compound  symmetry  system  method  average DOS within approximately ±0.4 eV of the Fermi level [states/eV per atom]
In3S4  I41/amd  -  SCAN+rVV10  0.326
MnGa6  Cmcm  cadmium-for-gallium substitution (site 2 of 3), substituted fraction x = 1/24  PBEsol  0.360
Sr2IrNi3Sn4  P-4m2  -  PBEsol  0.605
Ti7Nb3Ga3Sb3  P-62m  aluminum-for-antimony substitution, substituted fraction x = 1/6  HSE06  0.555
SrPt2As2  P21/c  -  HSEsol  0.381
Hf6TiC4N3  R3m  -  BEEF-vdW  0.227
Cu4Cd2Si2Te7Se  P1  -  LDA  0.256
AuGa  Pnma  -  HSE12  0.212
La2PdAgSb4  P-4m2  -  LAK  0.506
Nb6MoCr  I4/mmm  manganese-for-chromium substitution, substituted fraction x = 1/4  vdW-DF2  1.100
La2CuZn4Al3  P-4m2  -  vdW-DF2  0.498
Mg3VRh4  R-3m  gold-for-rhodium substitution (next to 7 Mg, 6 Rh and 1 V), substituted fraction x = 1/16  r2SCAN  0.421